First-principles data

1. intermetallic Sc3Cu (1 0 0) surface (space group Pnma), 9.2-Å-thick slab: HISS electron work function 2.74 eV